{"formula": "orthorhombic IrSBr", "sg": "No. 59", "xc": "r2SCAN+rVV10 shifted to the HSE06 gap", "direct absorption onset at α = 10 μm⁻¹ [eV]": 1.69, "α_direct at λ = 589 nm [per μm]": 32}
{"formula": "monoclinic Tl2Cs2Se3", "sg": "No. 12", "xc": "r2SCAN+rVV10 shifted to the HSE06 gap", "direct absorption onset at α = 10 μm⁻¹ [eV]": 1.16, "ideal solar conversion efficiency of a 0.5 micron thick PV cell without phonon-assisted absorption [%]": 16.2}
{"formula": "ZnGaVO4", "sg": "C2/m", "xc": "r2SCAN+U shifted to the HSE06 gap", "direct absorption onset at α = 10 μm⁻¹ [eV]": 5.39}
{"formula": "trigonal PtNa2C2", "sg": "No. 164", "xc": "r2SCAN shifted to the HSE06 gap", "direct absorption onset at α = 10 μm⁻¹ [eV]": 1.51, "α_direct at λ = 589 nm [per μm]": 19}
{"formula": "orthorhombic ZnCaRbF6", "sg": "No. 74", "xc": "r2SCAN shifted to the HSE06 gap", "direct absorption onset at α = 10 μm⁻¹ [eV]": 2.29}
{"formula": "CoSBr", "sg": "Pmmn", "xc": "r2SCAN+rVV10 shifted to the HSE06 gap", "direct absorption onset at α = 10 μm⁻¹ [eV]": 1.64, "α_direct at λ = 589 nm [per μm]": 47}
{"formula": "orthorhombic silicon monoselenide", "sg": "No. 36", "xc": "r2SCAN+rVV10 shifted to the HSE06 gap", "direct absorption onset at α = 10 μm⁻¹ [eV]": 2.71, "α_direct at λ = 589 nm [per μm]": 5.6}
{"formula": "orthorhombic InNaTe", "sg": "No. 63", "xc": "r2SCAN+rVV10 shifted to the HSE06 gap", "direct absorption onset at α = 10 μm⁻¹ [eV]": 1.11, "α_direct at λ = 589 nm [per μm]": 8.8}